Relaxed structures from a DFT study of Ru(dmpd)2 adsorbed on Ru(0001)

They can include metastable forms and reference structures, such as a clean host or a free molecule. Learned potentials proposed many of the starting structures, and made any amorphous part.

A slab (C14H22Ru101), relaxed in rev-vdW-DF2 with the first 50 atoms held:
137
Lattice="13.5531 0 0 -6.7765 11.7373 0 0 0 27.5" pbc="T T F"
Ru 0 1.565 6
Ru 2.711 1.565 6
Ru 5.421 1.565 6
Ru 8.132 1.565 6
Ru 10.842 1.565 6
Ru -1.355 3.912 6
Ru 1.355 3.912 6
Ru 4.066 3.912 6
Ru 6.777 3.912 6
Ru 9.487 3.912 6
Ru -2.711 6.26 6
Ru 0 6.26 6
Ru 2.711 6.26 6
Ru 5.421 6.26 6
Ru 8.132 6.26 6
Ru -4.066 8.607 6
Ru -1.355 8.607 6
Ru 1.355 8.607 6
Ru 4.066 8.607 6
Ru 6.776 8.607 6
Ru -5.421 10.955 6
Ru -2.711 10.955 6
Ru 0 10.955 6
Ru 2.711 10.955 6
Ru 5.421 10.955 6
Ru 1.355 0.782 8.138
Ru 4.066 0.782 8.138
Ru 6.777 0.782 8.138
Ru 9.487 0.782 8.138
Ru 12.198 0.782 8.138
Ru 0 3.13 8.138
Ru 2.711 3.13 8.138
Ru 5.421 3.13 8.138
Ru 8.132 3.13 8.138
Ru 10.843 3.13 8.138
Ru -1.355 5.477 8.138
Ru 1.355 5.477 8.138
Ru 4.066 5.477 8.138
Ru 6.777 5.477 8.138
Ru 9.487 5.477 8.138
Ru -2.711 7.825 8.138
Ru 0 7.825 8.138
Ru 2.711 7.825 8.138
Ru 5.421 7.825 8.138
Ru 8.132 7.825 8.138
Ru -4.066 10.172 8.138
Ru -1.355 10.172 8.138
Ru 1.355 10.172 8.138
Ru 4.066 10.172 8.138
Ru 6.777 10.172 8.138
Ru 8.134 1.569 10.24
Ru -0.002 1.565 10.275
Ru 2.708 1.567 10.266
Ru 5.423 1.568 10.283
Ru 10.839 1.564 10.281
Ru -1.355 3.914 10.28
Ru 1.352 3.912 10.28
Ru 4.062 3.919 10.268
Ru 6.783 3.912 10.284
Ru 9.48 3.916 10.275
Ru -2.713 6.263 10.279
Ru -0.002 6.261 10.271
Ru 2.709 6.266 10.276
Ru 5.424 6.26 10.278
Ru 8.127 6.261 10.275
Ru -4.067 8.611 10.274
Ru -1.356 8.611 10.275
Ru 1.354 8.61 10.275
Ru 4.065 8.612 10.276
Ru 6.776 8.613 10.275
Ru -5.424 10.955 10.276
Ru -2.716 10.954 10.273
Ru -0.005 10.951 10.272
Ru 2.714 10.954 10.277
Ru 5.423 10.955 10.272
Ru 4.044 0.749 12.326
Ru 1.356 0.789 12.344
Ru 6.771 0.762 12.338
Ru 12.213 0.777 12.34
Ru 0.004 3.124 12.344
Ru 2.684 3.137 12.331
Ru 10.883 3.149 12.336
Ru -1.353 5.486 12.338
Ru 1.353 5.48 12.338
Ru 4.045 5.504 12.332
Ru 6.783 5.515 12.34
Ru 9.496 5.508 12.33
Ru -2.71 7.828 12.342
Ru -0.003 7.831 12.342
Ru 2.716 7.83 12.344
Ru 5.421 7.828 12.342
Ru 8.131 7.827 12.345
Ru 1.351 10.138 12.337
Ru -4.068 10.175 12.344
Ru -1.354 10.176 12.339
Ru 4.068 10.172 12.341
Ru 6.775 10.176 12.345
Ru 9.507 0.76 12.354
Ru 5.371 3.148 12.373
Ru 8.157 3.155 12.447
C 8.09 1.709 14.066
H 8.954 1.018 14.329
H 7.138 1.111 14.33
H 5.499 1.972 14.501
H 10.489 2.674 14.644
C 5.148 3.043 14.6
C 8.329 3.046 14.701
H 4.092 3.067 14.898
H 4.982 5.915 15.118
C 9.743 3.255 15.226
H 10.026 4.317 15.179
C 7.372 3.948 15.346
C 5.964 4.024 15.292
H -2.608 11.251 15.636
H 7.859 4.747 15.914
C 5.269 5.201 15.915
H 3.22 0.969 16.038
H 1.793 10.941 16.061
Ru 6.539 2.09 16.238
H 9.835 2.923 16.275
H 4.345 4.9 16.43
C 3.878 0.191 16.453
H 5.922 5.732 16.621
H -0.484 10.876 16.551
H 9.641 0.486 16.701
C 2.02 11.562 16.941
C 6.304 0.081 17.11
C 5.066 0.795 17.153
H -3.498 11.351 17.178
C 7.602 0.611 17.422
H 4.11 2.691 17.45
C 5.016 2.127 17.7
H 2.361 10.888 17.746
C 7.773 1.907 18.001
H 8.798 2.293 17.986
H 5.386 2.344 18.703
H 7.214 2.231 18.877
